Simulation summary

We ran phonons alone in r2SCAN, at 300 K on CsCl-type BeRh and found that its mean free path of electrons at 300 K in r2SCAN, with any correction for spin-orbit coupling is 9.8 nm and its phonon-limited resistivity at 300 K is 6.03 μΩ cm. When zeta-Fe2N-type W2C is calculated with the Boltzmann equation for a metal (on r2SCAN's electron-phonon coupling, with PBEsol's spin-orbit correction), the mean free path of electrons at 300 K in r2SCAN, with any correction for spin-orbit coupling is 3.1 nm, the phonon-limited resistivity at 300 K in r2SCAN, with any correction for spin-orbit coupling is 45.84 μΩ cm, the resistivity at 300 K of a square wire 8 nm wide in r2SCAN, with any correction for spin-orbit coupling is 51.7 μΩ cm, the Drude lifetime of the electrons at 300 K in r2SCAN, with any correction for spin-orbit coupling is 5.7 fs, the ratio of the highest to the lowest resistivity by direction in r2SCAN, with any correction for spin-orbit coupling is 1.55 and the phonon-limited resistivity at 300 K along the best direction in r2SCAN, with any correction for spin-orbit coupling is 39.60 μΩ cm. When orthorhombic MoTa (Cmmm, orthorhombic) is calculated with the Boltzmann equation for a metal (on r2SCAN's electron-phonon coupling, with PBEsol's spin-orbit correction), the mean free path of electrons at 300 K in r2SCAN, with any correction for spin-orbit coupling is 10.3 nm, the phonon-limited resistivity at 300 K is 7.29 μΩ cm, the resistivity at 300 K of a square wire 8 nm wide in r2SCAN, with any correction for spin-orbit coupling is 13.1 μΩ cm, the Drude lifetime of the electrons at 300 K in r2SCAN, with any correction for spin-orbit coupling is 11.2 fs, the ratio of the highest to the lowest resistivity by direction in r2SCAN, with any correction for spin-orbit coupling is 1.14 and the phonon-limited resistivity at 300 K along the best direction in r2SCAN, with any correction for spin-orbit coupling is 6.78 μΩ cm. We ran phonons alone in r2SCAN, at 300 K on rhombohedral Zn9Sc2Y (R-3m, rhombohedral) and found that its mean free path of electrons at 300 K in r2SCAN, with any correction for spin-orbit coupling is 5.4 nm and its phonon-limited resistivity at 300 K in r2SCAN, with any correction for spin-orbit coupling is 23.23 μΩ cm. We ran phonons alone in r2SCAN, at 300 K on ZrNi4P2 (P42/mnm) and found that its mean free path of electrons at 300 K in r2SCAN, with any correction for spin-orbit coupling is 3.2 nm and its phonon-limited resistivity at 300 K is 42.97 μΩ cm. When trigonal Ti6O (P-31c, trigonal) is calculated with phonons alone in r2SCAN, at 300 K, the mean free path of electrons at 300 K in r2SCAN, with any correction for spin-orbit coupling is 3.0 nm and the phonon-limited resistivity at 300 K is 95.07 μΩ cm. We ran the Boltzmann equation for a metal (on r2SCAN's electron-phonon coupling, with PBEsol's spin-orbit correction) on cubic RhReTi2 (Fm-3m, cubic) and found that its mean free path of electrons at 300 K in r2SCAN, with any correction for spin-orbit coupling is 27.3 nm, its phonon-limited resistivity at 300 K in r2SCAN, with any correction for spin-orbit coupling is 14.59 μΩ cm, its resistivity at 300 K of a square wire 8 nm wide in r2SCAN, with any correction for spin-orbit coupling is 49.3 μΩ cm, its Drude lifetime of the electrons at 300 K in r2SCAN, with any correction for spin-orbit coupling is 50.1 fs, its ratio of the highest to the lowest resistivity by direction in r2SCAN, with any correction for spin-orbit coupling is 1.00 and its phonon-limited resistivity at 300 K along the best direction in r2SCAN, with any correction for spin-orbit coupling is 14.59 μΩ cm. We ran the Boltzmann equation for a metal (on r2SCAN's electron-phonon coupling, with PBEsol's spin-orbit correction) on tetragonal PdHf2 (I4/mmm, tetragonal) and found that its mean free path of electrons at 300 K in r2SCAN, with any correction for spin-orbit coupling is 7.7 nm, its phonon-limited resistivity at 300 K in r2SCAN, with any correction for spin-orbit coupling is 18.15 μΩ cm, its resistivity at 300 K of a square wire 8 nm wide in r2SCAN, with any correction for spin-orbit coupling is 31.4 μΩ cm, its Drude lifetime of the electrons at 300 K in r2SCAN, with any correction for spin-orbit coupling is 12.4 fs, its ratio of the highest to the lowest resistivity by direction is 1.23 and its phonon-limited resistivity at 300 K along the best direction is 17.03 μΩ cm. We ran phonons alone in r2SCAN, at 300 K on monoclinic Sc3Se2S2 (C2/m, monoclinic) and found that its mean free path of electrons at 300 K in r2SCAN, with any correction for spin-orbit coupling is 8.8 nm and its phonon-limited resistivity at 300 K in r2SCAN, with any correction for spin-orbit coupling is 32.79 μΩ cm. We ran phonons alone in r2SCAN, at 300 K on trigonal Nb2C (P-3m1, trigonal) and found that its mean free path of electrons at 300 K in r2SCAN, with any correction for spin-orbit coupling is 13.0 nm and its phonon-limited resistivity at 300 K in r2SCAN, with any correction for spin-orbit coupling is 23.26 μΩ cm. We ran the Boltzmann equation for a metal (on r2SCAN's electron-phonon coupling, with PBEsol's spin-orbit correction) on Sr2PdPt2 (Immm) and found that its mean free path of electrons at 300 K in r2SCAN, with any correction for spin-orbit coupling is 15.4 nm, its phonon-limited resistivity at 300 K in r2SCAN, with any correction for spin-orbit coupling is 25.18 μΩ cm, its resistivity at 300 K of a square wire 8 nm wide in r2SCAN, with any correction for spin-orbit coupling is 38.6 μΩ cm, its Drude lifetime of the electrons at 300 K in r2SCAN, with any correction for spin-orbit coupling is 21.1 fs, its ratio of the highest to the lowest resistivity by direction is 1.84 and its phonon-limited resistivity at 300 K along the best direction is 20.84 μΩ cm. When monoclinic Ni2ZrY (P21/m, monoclinic) is calculated with phonons alone in r2SCAN, at 300 K, the mean free path of electrons at 300 K in r2SCAN, with any correction for spin-orbit coupling is 4.0 nm and the phonon-limited resistivity at 300 K in r2SCAN, with any correction for spin-orbit coupling is 46.03 μΩ cm. We ran phonons alone in r2SCAN, at 300 K on cubic Ru7Sc4Ge6 (Im-3m, cubic) and found that its mean free path of electrons at 300 K in r2SCAN, with any correction for spin-orbit coupling is 3.1 nm and its phonon-limited resistivity at 300 K is 94.95 μΩ cm. When hexagonal HfGe2 (P6222, hexagonal) is calculated with the Boltzmann equation for a metal (on r2SCAN's electron-phonon coupling, with PBEsol's spin-orbit correction), the mean free path of electrons at 300 K in r2SCAN, with any correction for spin-orbit coupling is 7.4 nm, the phonon-limited resistivity at 300 K in r2SCAN, with any correction for spin-orbit coupling is 19.57 μΩ cm, the resistivity at 300 K of a square wire 8 nm wide in r2SCAN, with any correction for spin-orbit coupling is 33.0 μΩ cm, the Drude lifetime of the electrons at 300 K in r2SCAN, with any correction for spin-orbit coupling is 9.1 fs, the ratio of the highest to the lowest resistivity by direction in r2SCAN, with any correction for spin-orbit coupling is 1.13 and the phonon-limited resistivity at 300 K along the best direction in r2SCAN, with any correction for spin-orbit coupling is 18.84 μΩ cm. When Ca3ErPd4 (P4/mmm) is calculated with phonons alone in r2SCAN, at 300 K, the mean free path of electrons at 300 K in r2SCAN, with any correction for spin-orbit coupling is 19.7 nm and the phonon-limited resistivity at 300 K is 9.10 μΩ cm. When hexagonal Ti3InN2 (P63/mmc, hexagonal) is calculated with phonons alone in r2SCAN, at 300 K, the mean free path of electrons at 300 K in r2SCAN, with any correction for spin-orbit coupling is 2.7 nm and the phonon-limited resistivity at 300 K in r2SCAN, with any correction for spin-orbit coupling is 76.73 μΩ cm. When tetragonal Mo7V (P4/mmm, tetragonal) is calculated with phonons alone in r2SCAN, at 300 K, the mean free path of electrons at 300 K in r2SCAN, with any correction for spin-orbit coupling is 13.6 nm and the phonon-limited resistivity at 300 K in r2SCAN, with any correction for spin-orbit coupling is 6.43 μΩ cm. We ran phonons alone in r2SCAN, at 300 K on Tm4S3 (Cmmm) and found that its mean free path of electrons at 300 K in r2SCAN, with any correction for spin-orbit coupling is 5.4 nm and its phonon-limited resistivity at 300 K is 43.23 μΩ cm. When ZrNb2C2 (Immm) is calculated with phonons alone in r2SCAN, at 300 K, the mean free path of electrons at 300 K in r2SCAN, with any correction for spin-orbit coupling is 10.3 nm and the phonon-limited resistivity at 300 K in r2SCAN, with any correction for spin-orbit coupling is 17.57 μΩ cm. We ran the Boltzmann equation for a metal (on r2SCAN's electron-phonon coupling, with PBEsol's spin-orbit correction) on monoclinic Y3Te2S2 (C2/m, monoclinic) and found that its mean free path of electrons at 300 K in r2SCAN, with any correction for spin-orbit coupling is 8.7 nm, its phonon-limited resistivity at 300 K in r2SCAN, with any correction for spin-orbit coupling is 43.96 μΩ cm, its resistivity at 300 K of a square wire 8 nm wide in r2SCAN, with any correction for spin-orbit coupling is 51.4 μΩ cm, its Drude lifetime of the electrons at 300 K in r2SCAN, with any correction for spin-orbit coupling is 13.6 fs, its ratio of the highest to the lowest resistivity by direction is 2.27 and its phonon-limited resistivity at 300 K along the best direction is 29.88 μΩ cm. When tetragonal MoZr4N4 (I4/m, tetragonal) is calculated with phonons alone in r2SCAN, at 300 K, the mean free path of electrons at 300 K in r2SCAN, with any correction for spin-orbit coupling is 8.4 nm and the phonon-limited resistivity at 300 K in r2SCAN, with any correction for spin-orbit coupling is 39.79 μΩ cm. We ran phonons alone in r2SCAN, at 300 K on cubic InPd2Y (Fm-3m, cubic) and found that its mean free path of electrons at 300 K in r2SCAN, with any correction for spin-orbit coupling is 5.2 nm and its phonon-limited resistivity at 300 K is 22.36 μΩ cm. When orthorhombic SnPtY (Pnma, orthorhombic) is calculated with the Boltzmann equation for a metal (on r2SCAN's electron-phonon coupling, with PBEsol's spin-orbit correction), the mean free path of electrons at 300 K in r2SCAN, with any correction for spin-orbit coupling is 6.1 nm, the phonon-limited resistivity at 300 K in r2SCAN, with any correction for spin-orbit coupling is 37.52 μΩ cm, the resistivity at 300 K of a square wire 8 nm wide in r2SCAN, with any correction for spin-orbit coupling is 35.5 μΩ cm, the Drude lifetime of the electrons at 300 K in r2SCAN, with any correction for spin-orbit coupling is 10.0 fs, the ratio of the highest to the lowest resistivity by direction is 2.63 and the phonon-limited resistivity at 300 K along the best direction is 23.42 μΩ cm. When monoclinic Sc5Se5S2 (C2/m, monoclinic) is calculated with phonons alone in r2SCAN, at 300 K, the mean free path of electrons at 300 K in r2SCAN, with any correction for spin-orbit coupling is 6.1 nm and the phonon-limited resistivity at 300 K is 98.22 μΩ cm.